WBe$_{12}$ (I4/mmm, tetragonal), neutral interstitial H (H$_{\mathrm{i}}$), 52 atoms per supercell
functional: r2SCAN
N(E) within ~0.4 eV of E$_F$: 0.153 states/eV per atom

Ag$_5$La (P6/mmm, hexagonal)
functional: PBEsol
N(E) within ~0.4 eV of E$_F$: 0.617 states/eV per atom

Ni$_4$ScMg$_3$ (P4/mmm, tetragonal), neutral Mg vacancy defect (v$_{\mathrm{Mg}}$) (next to 5 Mg, 8 Ni and 1 Sc), 32 atoms per supercell
functional: MS-B86bl
remark: doubtful: the average over energy may be far from the value at the Fermi level itself, and can even change the other way
N(E) within ~0.4 eV of E$_F$: 0.533 states/eV per atom

Pb2UCoO6 (Fm-3m)
functional: PBEsol+SOC
remark: doubtful
N(E) within ~0.4 eV of E$_F$: 0.538 states/eV per atom
maximum atom-resolved spin moment: 0.466 μB
maximum absolute local orbital moment: 0.400 μB